HSE06 ΔSCF on r2SCAN geometries predicts that Mg on C's site next to Sn on C's site in C in Fd-3m (charge -2, atom: Mg with 9 C at 1.81 to 2.24 Å and 1 Sn at 2.29 Å, part of the defect) (remark: such values missed their lab check, which had only other elements; one k-point can split like atoms by about 0.3 eV; the frozen core may make Mg's shifts 10 to 20% too large) has a ΔEB(Mg 2p) relative to Mg_C (q = -2) of 2.19 eV.

PBEsol ΔSCF on r2SCAN geometries predicts that a complex of the nitrogen vacancy and a magnesium substitutional on boron in cubic boron nitride in F-43m (charge 0, atom: Mg with 3 N at 1.91 Å and 3 B at 2.36 Å, part of the defect) (remark: such values missed their lab check, which had only other elements; the frozen core may make Mg's shifts 10 to 20% too large) has a ΔEB(Mg 2p) relative to Mg_B (q = -1) of 1.45 eV.